{"compound": "LuAlO3", "space_group": "R32, #155", "method": "MS1", "ΔHf [eV per atom]": -3.25}
{"compound": "Y5Sc3O4", "space_group": "C2, #5", "method": "DFT (r2SCAN)", "N(E) within ~0.4 eV of EF [states/eV per atom]": 0.611, "frequency of the highest optical mode at Γ in the computed cell [cm⁻¹]": 457.4, "energy of mixing ΔE_mix (reference states: Sc2O and Y2O, both in space group I41/amd) [meV atom⁻¹]": 47.21}
{"compound": "ZrSiO4", "space_group": "Pnc2, #30", "system": "on the lattice of TiSiO4", "experiment": "unstrained ZrSiO4 (amorphous): band gap 6.0 eV", "method": "r2SCAN-L", "computed energy band gap [eV]": 4.39}
{"compound": "Ga4PBiSb2", "space_group": "Pmm2, #25", "method": "DFT (LDA)", "ΔHf [eV per atom]": -0.14}
{"compound": "ordered K0.5Na0.5BaBr3", "space_group": "R3, #146", "system": "-1.5% biaxial strain in the (0001) plane", "method": "HISS", "computed smallest direct gap [eV]": 6.276}
{"compound": "MnCo2AgN", "space_group": "P4/mmm, #123", "method": "hybrid DFT (HSE06)", "magnetic moment [μB per atom]": 1.48}
{"compound": "Ir3Rh", "space_group": "Pm-3m, #221", "method": "DFT (r2SCAN)", "remark": "doubtful", "Fermi-surface average of vF [10⁵ m/s]": 5.843}
{"compound": "AuPd", "space_group": "P-6m2", "method": "hybrid DFT (HSE06)", "N(E) within ~0.2 eV of EF [states/eV per atom]": 0.425, "Fermi-surface average of vF [10⁵ m/s]": 6.803}
{"compound": "LuSiS", "space_group": "P4/nmm, #129", "method": "SG4", "N(E) within ~0.4 eV of EF [states/eV per atom]": 0.281}
{"compound": "LiBaOH", "space_group": "P4/nmm", "method": "r2SCAN+D4", "remark": "without LO-TO splitting", "highest phonon wavenumber at q = 0 (without LO–TO splitting) [cm⁻¹]": 936}
{"compound": "Heusler TaNi2Al", "system": "+0.5% biaxial strain in the (001) plane", "method": "hybrid DFT (HSE06)", "N(E) within ~0.2 eV of EF [states/eV per atom]": 0.365, "Fermi-surface average of vF [10⁵ m/s]": 5.292, "elastic strain energy [meV atom⁻¹]": 0.325, "mean in-plane stress σ∥ (positive = tensile) [GPa]": 0.814}
{"compound": "SnHf3O8", "space_group": "Immm", "method": "hybrid DFT (HSE06)", "computed smallest direct gap [eV]": 4.474}